{"compound": "BCSi2Ti6", "space_group": "C2/m, No. 12", "method": "r2SCAN", "density of states within about 0.2 eV of the Fermi level [states/eV per atom]": 0.610}
{"compound": "C6H8As2O4S", "space_group": "P2_1/m, No. 11", "method": "rVV10", "remark": "doubtful: two programs disagree under rVV10", "theoretical band gap [eV]": 0.90}
{"compound": "BaF6Nb", "space_group": "Fm-3m, No. 225", "method": "WC", "theoretical band gap [eV]": 0.00}
{"compound": "Ag2Al3Cu3Ni2", "space_group": "Cm, No. 8", "method": "r2SCAN", "lattice constant a [Å]": 12.52, "lattice constant b [Å]": 3.898, "lattice constant c [Å]": 6.050, "density [g/cm³]": 7.264, "mean distance to the nearest neighbour [Å]": 2.433, "β of the conventional cell [°]": 110.5}
{"compound": "BeBiNa", "space_group": "P4/nmm, No. 129", "method": "MS2", "mean electron effective mass [electron masses]": 0.32}
{"compound": "AgCuHgSnTe4", "space_group": "I-4, No. 82", "system": "[100] axis strained uniaxially by +3%", "method": "PBEsol0", "remark": "doubtful: the run may have ended in a false, metastable or unconverged electronic or spin state", "theoretical smallest direct gap [eV]": 0.248}
{"compound": "ordered Hg0.5Zn0.5Se", "space_group": "Ima2, No. 46", "method": "vdW-DF-cx", "remark": "doubtful: it includes the strain energy of another functional's geometry", "energy relative to the R3m order [meV/atom]": -6.401}
{"compound": "PdS2Se4V2", "space_group": "C2/m, No. 12", "method": "HSE06+D3(BJ)", "density of states within about 0.2 eV of the Fermi level [states/eV per atom]": 0.165}
{"compound": "As2CdNa4", "space_group": "R-3m, No. 166", "method": "PET-OMAD-S+D3(BJ) (machine-learned potential)", "lowest optical phonon at the zone centre (negative if imaginary) [cm⁻¹]": 32.04}
{"compound": "B2AsP", "space_group": "P-4m2", "method": "r2SCAN", "transverse speed of sound in a polycrystal [km/s]": 6.069, "elastic Debye temperature [K]": 850.0}
{"compound": "C2N2S", "space_group": "Pbca, No. 61", "system": "+2% (100) biaxial strain", "method": "HSE06+D3(BJ)", "mean electron effective mass [electron masses]": 1.61}
{"compound": "AlCoNbNi", "space_group": "F-43m, No. 216", "system": "-0.5% (001) biaxial strain", "method": "revTPSS", "density of states within about 0.2 eV of the Fermi level [states/eV per atom]": 0.812, "mean Fermi velocity [10⁵ m/s]": 2.494, "spin polarisation near the Fermi level [%]": -47.57, "largest spin moment on one atom [μB]": 0.863, "energy relative to the unstrained cell [meV/atom]": 0.072, "mean in-plane stress, positive in tension [GPa]": -0.379}